Simulation summary

r²SCAN run on Pt6Ba2GeSi (C2/m) finished: n(Ba 5p) per atom summed over filled states = 6.0, barycentre of the filled part of the Ba 5p band referenced to the Fermi energy = -13.24 eV, n(Pt 5d) per atom summed over filled states = 9.2, barycentre of the filled part of the Pt 5d band referenced to the Fermi energy = -3.17 eV, n(Ge 4s) per atom summed over filled states = 1.4, barycentre of the filled part of the Ge 4s band referenced to the Fermi energy = -9.60 eV
HSE06 run on Nb3SI4Br3 (P3m1) finished: calculated E_gap = 1.52 eV